| Compound | Symmetry | Case | Functional | Formation energy [eV] |
|---|---|---|---|---|
| 1T-PtSe₂ | - | neutral Se vacancy (VSe), Se-rich | r2SCAN+rVV10 | 2.14 |
| SrPd₂Si₂ | No. 139 | neutral Pd vacancy (VPd), Pd-rich | r²SCAN | 2.13 |